Ti3Sb (space group Pm-3n) was studied in optB86b-vdW, where its density of states within about 0.4 eV of the Fermi energy equals 1.526 states/eV per atom.